{"formula": "β-Si₃N₄ (0001) face with 6.0 NH₂/nm² plus 6.0 NH/nm², after 4.0/nm² of the NH₂ were swapped for F", "case": "one impact of a neutral 25 eV Ar atom, along the normal, aimed 0.1 Å from the highest Si atom, closest distance of the line 0.54 Å to H 0.8 Å above the top and 0.95 Å to N at the top, with the slab at 0 K, depths taken from the host's highest atom, positive beneath, negative above", "xc": "r2SCAN molecular dynamics", "remark": "the total energy wasn't well conserved; one trajectory, not a mean", "lattice kinetic energy of the slab at time 45.4 fs [eV]": 6.62, "lattice kinetic energy of the slab at time 46.9 fs [eV]": 6.76, "lattice kinetic energy of the slab at time 86.9 fs [eV]": 9.63, "lattice kinetic energy of the slab at time 102.6 fs [eV]": 8.08, "lattice kinetic energy of the slab at time 117 fs [eV]": 9.25, "lattice kinetic energy of the slab at time 144 fs [eV]": 8.17}
{"formula": "(2×1)-reconstructed silicon (100) surface with one chlorine atom bonded to each dimer atom", "case": "one impact of a neutral 50 eV Kr atom, normal incidence aimed 1.91 Å from one Si and 0.14 Å from another, these lying 1.2 Å and 2.5 Å below the top respectively, slab at 0 K, host's highest atom as depth zero with negative values above it", "xc": "r2SCAN molecular dynamics", "remark": "one trajectory, not a mean", "lattice kinetic energy of the slab at time 796.2 fs [eV]": 3.95}
{"formula": "non-crystalline HfO₂ carrying OH at 6.7 nm⁻²", "case": "one impact of a neutral 25 eV Ar atom, 0° off-normal, 0 K slab, initial line of flight 1.81 Å from H (z = 0.8 Å) and 1.95 Å from O (z = 1.2 Å), depth z positive into the slab from the outermost host atom", "xc": "r2SCAN molecular dynamics", "remark": "the total energy wasn't well conserved; one trajectory, not a mean; a learned potential made the glass", "lattice kinetic energy of the slab at time 176.4 fs [eV]": 6.93, "lattice kinetic energy of the slab at time 216.9 fs [eV]": 6.22}
{"formula": "α-quartz SiO₂(0001) with 9.7 geminal silanols per nm²", "case": "one impact of a neutral 50 eV Ar atom, incident along the normal, aimed at a point 0.1 Å from the highest Si atom, on a line that passes 1.36 Å from O at the top and 1.42 Å from O 0.2 Å below the top, slab at 0 K, depths below the host's highest atom, negative above it", "xc": "r2SCAN molecular dynamics", "remark": "the total energy wasn't well conserved; one trajectory, not a mean", "lattice kinetic energy of the slab at time 36 fs [eV]": 27.97, "lattice kinetic energy of the slab at time 59.4 fs [eV]": 19.13, "lattice kinetic energy of the slab at time 82 fs [eV]": 15.70, "lattice kinetic energy of the slab at time 104.8 fs [eV]": 12.12, "lattice kinetic energy of the slab at time 127.7 fs [eV]": 12.87, "lattice kinetic energy of the slab at time 149.6 fs [eV]": 14.40}
{"formula": "bare TiN(100)", "case": "one impact of a neutral 25 eV O atom, incident along the normal, aimed at a point 0.1 Å from the highest Ti atom, on a line that passes 0.10 Å from Ti 0.2 Å below the top and 0.10 Å from N 2.2 Å below the top, slab at 0 K, depths below the host's highest atom, negative above it", "xc": "r2SCAN molecular dynamics", "remark": "the pseudopotentials make the closest collision's repulsion too high; one trajectory, not a mean", "lattice kinetic energy of the slab at time 0.5 fs [eV]": 0.00, "lattice kinetic energy of the slab at time 4.1 fs [eV]": 0.03, "lattice kinetic energy of the slab at time 7.6 fs [eV]": 0.22, "lattice kinetic energy of the slab at time 11 fs [eV]": 0.35, "lattice kinetic energy of the slab at time 13 fs [eV]": 2.28, "lattice kinetic energy of the slab at time 18.4 fs [eV]": 14.75}
{"formula": "rearranged form of amorphous Al2O3 with F", "case": "one impact of a neutral 5 eV H atom, incident along the normal, on a line that passes 1.32 Å from F 0.7 Å above the top and 1.45 Å from Al 0.5 Å below the top, slab at 0 K, depths below the host's highest atom, negative above it", "xc": "r2SCAN molecular dynamics", "remark": "one trajectory, not a mean; a learned potential made the glass", "lattice kinetic energy of the slab at time 77.2 fs [eV]": 0.44}
{"formula": "Si₀.₅Ge₀.₅(100)-2×1 passivated with one chlorine atom per dimer atom", "case": "one impact of a neutral 35 eV Ar atom, θ = 0°, impact point 0.1 Å from the topmost atom, Cl, trajectory 0.10 Å from Cl sitting 2.0 Å above the top and 0.75 Å from top-level Ge, T = 0 K, depth measured downward from the host's top atom, negative above it", "xc": "r2SCAN molecular dynamics", "remark": "one trajectory, not a mean", "lattice kinetic energy of the slab at time 53.5 fs [eV]": 28.45, "lattice kinetic energy of the slab at time 75.4 fs [eV]": 18.75, "lattice kinetic energy of the slab at time 99.5 fs [eV]": 18.12, "lattice kinetic energy of the slab at time 123.8 fs [eV]": 13.46, "lattice kinetic energy of the slab at time 165.8 fs [eV]": 8.85, "lattice kinetic energy of the slab at time 500.9 fs [eV]": 8.57}